Simulation summary

## a-In–Ga–Zn–O with cation ratio In:Ga:Zn = 4:1:1, O atom (bonded to 3 In and 1 Zn; 3.20 Å from the defect) at interstitial H (charge -1; as a hydroxyl; nearest metals In at 2.4 Å, In at 2.4 Å, In at 2.5 Å, In at 2.9 Å and Ga at 3.0 Å)
LAK on r2SCAN geometries results
remark: such values missed their lab check; a learned potential made the glass; metals trap two of the electrons, and in HSE06 such forms are almost never as stable as charge +1; includes a lasting rearrangement of the glass
nuclear quadrupole coupling constant C_Q of ¹⁷O: 2.05 MHz

## amorphous In2O3, O atom (bonded to 3 In; 3.37 Å from the defect) at an O vacancy holding two H (charge 0; as two H on metals; the missing O was bonded to 4 In; nearest metals In at 2.0 Å, In at 2.1 Å, In at 2.9 Å, In at 3.2 Å and In at 3.6 Å)
LAK on r2SCAN geometries results
remark: such values missed their lab check; a learned potential made the glass; the structure isn't a minimum in HSE06
nuclear quadrupole coupling constant C_Q of ¹⁷O: 5.48 MHz